Calculated properties

According to r²SCAN, interstitial O near the a-Al$_{2}$O$_{3}$/a-InGaZn$_{4}$O$_{7}$ interface (0.7 Å into the amorphous Al2O3 from interface 1, bonded to 1 Al + 3 Zn at charge +1, bonded to 1 Al + 1 Ga + 1 Zn at charge -2) (remark: one site in one model; a metastable level in HSE06; the glass itself may hold the carrier; the defect moves or rebonds away from this site; not converged with the cell's size; its depth differs with its charge; the same calculation in HSE06 missed its lab check) has an E(+1/-1) − E$_{V}$, with E$_{V}$ of amorphous InGaZn$_{4}$O$_{7}$ of 0.12 eV.
According to r²SCAN+rVV10, the etch step *InCl + HCl(g) → *InCl-Cl + H (on 1 P), where Cl is shared with In (HCl splitting its H-Cl bond; once the site has reacted with 1 HCl) on bare InP(110) (1.47 nm² cell) (remark: the product is barely a minimum) has a new indium–chlorine bond length in the product of 2.58 Å.
According to r²SCAN ΔSCF on r²SCAN+rVV10 geometries, a C atom (bonded to 2 H, N and C; one of 2 alike) of intact adsorbed trimethyl(pyrrolidino)silane on clean (111) surface of copper (surface coverage 0.67 nm⁻²) (remark: its lab check passed, but had no case like this) has a binding energy of the C 1s photoemission line (zero at the Fermi level, calibrated using one measured line) of 285.41 eV.
According to PBEsol, randomly placed Re atoms on Rh sites in Rh (Fm$\bar{3}$m) (12.0 defects per 100 lattice sites) has an RMS atomic displacement from lattice sites of 0.03 Å and a largest principal strain against the equal-volume perfect lattice in any cell, good to 2 points of 0.1 %.
According to HSE06, a pair made of substitutional Te and substitutional Sb (TeSi–SbSi) in c-Si (charge 0, spin 1/2, about C3v symmetry, nucleus: Si with 4 Si at 2.35 to 2.36 Å, 3.87 Å from the atom with the most spin, mean of 3 alike) (remark: the cell is far too small for this state) has a site spin magnetisation (Voronoi-cell integration) of 0.011 electrons, a PAW-sphere s spin population of the atom of 0.001 electrons, a p-orbital spin population in the atom's PAW sphere of 0.001 electrons and a d-orbital spin population in the atom's PAW sphere of 0.001 electrons.
According to DD-RSH-CAM, As on Zn's site in MgZn3Se4 (P-43m) (an ordered alloy) (remark: a charge may not be stable) has a most positive thermodynamically stable charge state of 3 e and a lowest thermodynamically stable charge state of -2 e.
At the optB88-vdW//rev-vdW-DF2 level, the reaction Ir(EtCp)(CO)2* → Ir(cyclo[C(CHCH3)CHCHCHCH])(CO)2* + H* on Ir(111) precovered with 7.4 O per nm² (surface cell area 1.61 nm²) (remark: the same calculation in rev-vdW-DF2 missed its lab check on clean surfaces' barriers) shows an E$_{a}$ from the adsorbed reactant of 0.96 eV, a transition-state energy relative to the gas-phase reactant of -0.95 eV and a ΔE$_{TS}$ relative to the clean surface (gas-phase reference for both) of 2.04 eV.
According to r²SCAN, a regular Si–N bond in the interfacial region of Si$_{4}$O$_{5}$N$_{2}$ on Si(001) (0.9 Å into the Si from interface 1, total charge 0, reaction: Si-N + H2 → Si-H + H-N) (remark: one path at one site in one model; not checked against measurements) has an E$_{a}$,fwd of 1.45 eV, a reverse reaction barrier of 2.17 eV and a reaction energy (negative = exothermic) of -0.72 eV.
At the harmonic transition-state theory on optB88-vdW//rev-vdW-DF2 level, the reaction Cu(cyclo[CH2CH2CHCHCH2CHCHCH])* → Cu* + cyclo[CH2CH2CHCHCH2CHCHCH]* on Al/Cu-terminated η2-CuAl(001) (axes b < c < a) (remark: the same calculation in rev-vdW-DF2 missed its lab check on barriers; the saddle has no imaginary mode on a rigid slab) shows a 200 °C forward rate constant, log10(k/s⁻¹) of 10.0, a 300 °C forward rate constant, log10(k/s⁻¹) of 10.2, a 400 °C forward rate constant, log10(k/s⁻¹) of 10.3 and a log10 of the backward rate constant in site⁻¹ s⁻¹ at 300 °C and unit coverages of 9.3.
According to PBEsol ΔSCF on HSE06+D3(BJ) geometries, a W atom (bonded to 1 F at 2.22 Å and 5 Se at 2.49 to 2.53 Å; bonded to the added F; 3.1 Å into the monolayer WSe2 from the other interface) at a Se vacancy with added 2 F (charge 0; 1.3 Å into the monolayer WSe2 from the interface) in a stack of amorphous HfO$_{2}$/monolayer WSe$_{2}$ stack (remark: atoms' shifts narrowly missed their lab check; one small model of the interface) has a W 4f BE shift with respect to the mean line of pristine 1L WSe$_{2}$ of 0.54 eV, an initial-state part of the W 4f shift (relative to the mean line inside the monolayer WSe2 without the defect) of 0.59 eV and a final-state (screening) part of the W 4f shift (relative to the mean line inside the monolayer WSe2 without the defect) of -0.05 eV.
According to transition-state theory on PBEsol with r²SCAN+rVV10's prefactor, a single Ni adatom on Ta(110) under 3% of biaxial compression (remark: not checked against measurements) has an adatom hop rate per path along the easy diffusion direction at 25 °C of 20000 s⁻¹, an adatom hop rate per path along the easy diffusion direction at 100 °C of 790000 s⁻¹, an adatom hop rate per path along the easy diffusion direction at 250 °C of 5.3e+07 s⁻¹ and an adatom hop rate per path along the easy diffusion direction at 400 °C of 5.5e+08 s⁻¹.
According to LAK on r²SCAN geometries, a Zn atom (bonded to 4 O; 3.71 Å from the defect) at an O vacancy holding one H (charge +1; as H on metal; the missing O was bonded to 2 In and 2 Zn; nearest metals Zn at 1.9 Å, Zn at 1.9 Å, In at 2.1 Å, In at 2.5 Å and Zn at 3.7 Å) in amorphous In-Ga-Zn-O (In:Ga:Zn = 3:1:1) (remark: such values missed their lab check; a learned potential made the glass) has a ⁶⁷Zn quadrupolar coupling constant C_Q of -28.2 MHz.
According to r²SCAN+rVV10, the ligand transfer F* + TiCl4 → Cl* + TiFCl3, which hands Cl to a top Zr atom (originally bonded to 5 F and 3 O; already with 1 Cl in place of as many F) on fluorinated monoclinic ZrO2(-111), with 18.0 F per nm² (1.33 nm² cell) (remark: this method missed its lab check on barriers; a more strongly bound state lies off this path; the ligand ends on another atom; the saddle may be that of another motion; the starting surface has a lower form; the surface is metastable, as it has a lower form) has an E$_{a}$,overall (largest rise from any state to a later one, incl. desorption) of 0.60 eV.
At the HSE06 level, H interstitial in amorphous Sn-Zn-O (Sn:Zn = 1:2) (independent structural model 5 with 154 atoms) (remark: a learned potential made the glass; the activation energy is too high, to judge by measurements on In-Ga-Zn oxides) shows a long-range migration enthalpy E$_{m}$ from the ground-state site, q = +1 of 1.22 eV.
At the LDA level, antipolar orthorhombic Pbca ZrO$_{2}$ with cation fractions of 12.5% scandium and 6.25% molybdenum (zero external stress, random alloy modelled by one Zr$_{26}$Sc$_{4}$Mo$_{2}$O$_{64}$ SQS) (remark: not checked against measurements) shows a relative energy with respect to the ferroelectric Pca2_1 phase of -6.9 meV per formula unit.
According to HSE06, Zn-site Ir (IrZn) in zinc-blende ZnS (F$\bar{4}$3m) has a spectral width of the emission at T = 300 K (e⁻ capture, initial q = +1) of 0.36 eV.